DFT results

EuCu3Fe4O12 (Im-3) by r2SCAN meta-GGA => largest atomic magnetic moment 6.17 μB, Js 0.46 T, magnitude of the spin polarization at the Fermi level 23 %
HfSe (P-6m2) by r2SCAN+rVV10 => ΔHf -1.4 eV per atom
orthorhombic La2CoO4 (Cmce) by r2SCAN meta-GGA => ρ_calc 6.90 g/cm3, E_hull (compound itself excluded from the hull) 28 meV atom⁻¹, cohesive energy Ec 6.37 eV per atom
Hg2CdS3 (Cc) by a learned potential, at 300 K with vibrations, on a structure that the potential relaxed and DFT didn't => V(300 K) from an ML potential including phonons 24.96 Å³ per atom
K5Sc3F14 (P4/mnc), (100) surface by r2SCAN meta-GGA (remark: perhaps lowered by a distortion) => surface energy γ 0.5 J m⁻²
Mn5Os3 (Amm2), no spin by r2SCAN meta-GGA => volume 12 Å³ per atom
ZnSb2O5 (Pbca) by r2SCAN meta-GGA => net magnetization 0.0 μ_B/atom
Fe7Co2 (P-3m1) by r2SCAN+DMFT at 600 K with a fixed double counting, paramagnetic => DMFT-calculated electronic gap of the paramagnet 0.0 eV, maximum instantaneous local moment along a single axis (DMFT) 2.48 μB, DMFT long-time local moment along one axis in the paramagnetic state, maximum over sites 2.08 μB
Na3BiO3 (I-43m) by r2SCAN meta-GGA => ρ_calc 4.88 g/cm3, E_hull (compound itself excluded from the hull) -78 meV atom⁻¹, cohesive energy Ec 3.57 eV per atom
HgGeTe (P3m1) by r2SCAN+rVV10 => volume 27 Å³ per atom
chromium tetraphosphide (C2/c) by r2SCAN meta-GGA => G-modulus 78 GPa, E 184 GPa
CaNi4As3 (P4/mmm) by r2SCAN meta-GGA => bulk modulus K 112 GPa